{"formula": "Gd3O6Y", "sg": "R-3", "xc": "r²SCAN (on a learned potential's structures, which DFT didn't relax again where its forces were small, with any size correction from that potential's own relaxations)", "migration barrier for interstitial Cu along the easiest path [eV]": 0.855}